Relaxed structures from a DFT study of Sn on Hf's site next to Sn on Hf's site in HfO2 (P21/c)

They can include metastable forms, forms that only their symmetry keeps from distorting, and reference structures, such as a clean host or a free molecule. Many lattices were held, and may come from another functional. Learned potentials proposed many of the starting structures, and made any amorphous part.

A supercell with the defect (46 Hf, 96 O and 2 Sn atoms, charge -1, net moment 1 μB), relaxed in HSE06:
144
Lattice="-4.2489 10.3633 -5.2169 4.2489 10.3633 5.2169 11.0918 -5.1816 -5.2374" pbc="T T T"
Sn 7.773 5.362 -8.854
O 6.198 6.492 -7.993
O 6.657 3.837 -7.702
O 6.64 9.015 -7.733
O 8.473 0.873 -7.03
O 3.375 6.065 -7.039
O 8.503 6.055 -7.012
O 8.469 11.228 -7.036
Hf 5.081 4.965 -6.759
Hf 5.084 10.145 -6.765
Hf 7.305 2.37 -6.301
Hf 2.188 7.562 -6.304
Hf 7.32 7.572 -6.317
O 8.989 -1.688 -6.032
O 3.909 3.466 -6.026
O 9.022 3.464 -6.026
O 3.915 8.64 -6.035
O -1.083 8.651 -5.994
O 9.029 8.654 -6.028
O 10.774 -3.81 -5.46
O 10.838 1.269 -5.354
O 5.748 6.447 -5.368
O 5.739 11.621 -5.352
O 5.737 1.255 -5.327
O 0.639 6.43 -5.332
O 10.852 6.44 -5.346
O 0.626 11.619 -5.333
O 10.763 11.565 -5.262
O 6.211 3.931 -5.106
O 1.161 9.109 -5.089
O 6.223 9.114 -5.125
O 8.044 1.726 -4.414
O 2.945 6.893 -4.426
O 8.045 6.917 -4.426
O -2.221 12.057 -4.433
O 2.94 12.082 -4.427
O 8.024 12.112 -4.416
Hf 9.779 -2.384 -4.18
Hf 4.658 7.989 -4.155
Hf 9.768 8.004 -4.155
Hf 9.768 13.175 -4.153
Hf 4.65 2.806 -4.144
Hf 9.766 2.806 -4.149
Hf -0.425 7.985 -4.114
Hf -0.493 13.156 -4.129
Hf 4.659 13.173 -4.149
Hf 6.876 0.21 -3.699
Hf 11.984 0.213 -3.709
Hf 1.763 5.391 -3.698
Hf 6.876 5.403 -3.71
Hf 11.981 5.404 -3.708
Hf 1.769 10.584 -3.696
Hf 6.873 10.588 -3.709
Hf 11.968 10.591 -3.705
Hf 6.875 15.766 -3.702
O 8.591 -0.867 -3.428
O 3.475 4.303 -3.411
O 8.591 4.318 -3.429
O -1.601 9.48 -3.385
O 3.485 9.491 -3.421
O 8.59 9.505 -3.424
O 3.484 14.665 -3.433
O 8.577 14.669 -3.408
O 5.312 6.515 -2.754
O 5.314 1.345 -2.729
O 10.419 1.332 -2.74
O 0.21 6.51 -2.716
O 10.405 6.525 -2.739
O 0.192 11.684 -2.721
O 5.307 11.698 -2.739
O 10.409 11.713 -2.698
O 5.311 16.884 -2.73
O 5.788 -1.33 -2.506
O 10.888 3.845 -2.509
O 0.667 3.857 -2.505
O 5.787 3.85 -2.499
O 0.684 9.023 -2.484
O 5.79 9.026 -2.522
O 10.889 9.036 -2.511
O 0.661 14.186 -2.506
O 5.791 14.211 -2.508
O 2.498 0.867 -1.824
O 7.61 0.865 -1.813
O 2.51 6.05 -1.815
O 7.614 6.048 -1.823
O 12.707 6.062 -1.834
O 2.505 11.228 -1.811
O 7.608 11.232 -1.816
O 2.503 16.358 -1.842
Hf 4.232 -0.194 -1.54
Hf -0.903 4.968 -1.527
Hf 4.217 4.953 -1.527
Hf 9.332 4.969 -1.542
Hf -0.864 10.138 -1.5
Hf 4.224 10.14 -1.538
Hf 9.329 10.155 -1.536
Hf 4.216 15.326 -1.546
Hf -0.874 15.356 -1.526
Hf 1.303 2.365 -1.107
Hf 6.44 2.378 -1.087
Hf 11.563 2.378 -1.098
Hf 1.333 7.544 -1.077
Hf 6.438 7.556 -1.104
Hf 11.542 7.565 -1.096
Hf 1.326 12.74 -1.087
Hf 6.439 12.739 -1.091
Sn 1.418 17.959 -1.058
O 3.03 3.458 -0.791
O 8.16 3.46 -0.819
O 13.284 3.457 -0.821
O 3.043 8.643 -0.805
O 8.159 8.64 -0.818
O 3.056 13.807 -0.819
O 4.887 6.436 -0.159
O 9.981 6.44 -0.127
O 4.879 11.612 -0.135
O 5.336 3.911 0.109
O 10.467 3.934 0.098
O 0.231 3.955 0.104
O 0.237 9.108 0.116
O 5.363 9.098 0.074
O 10.456 9.109 0.102
O 0.265 14.272 0.112
O 5.356 14.284 0.105
O 0.168 19.635 0.187
O 2.056 6.894 0.793
O 7.177 6.902 0.785
O 12.29 6.905 0.781
O 2.073 12.077 0.795
O 7.186 12.09 0.786
O 2.102 17.252 0.858
Hf 3.785 7.989 1.084
Hf 8.888 7.988 1.071
Hf 3.781 13.179 1.072
Hf 5.991 5.394 1.509
Hf 5.995 10.57 1.505
O 2.573 4.272 1.82
O 2.558 9.47 1.808
O 7.726 9.494 1.796
O 2.602 14.666 1.81
O 4.36 6.428 2.38
O 4.447 11.719 2.457
O 4.864 9.107 2.626
Hf 3.345 10.173 3.684
